Calculated properties

- dissociative electron capture by gaseous Ir(CO)(PF3) to form the Ir(PF3)⁻ anion and neutral CO: PBE0-D3(BJ)//ωB97X-D3(BJ) (remark: not checked against measurements; includes a large, rough spin-orbit shift; a ground state's spin is unsure) 0 K thermochemical threshold energy 1.02 eV
- gas-phase ion-pair formation e⁻ + InH2(NMe3) → InH(NMe3)⁺ + H⁻ + e⁻: ωB97M-V//ωB97X-D3(BJ) (remark: not checked against measurements) 0 K thermochemical threshold energy 7.63 eV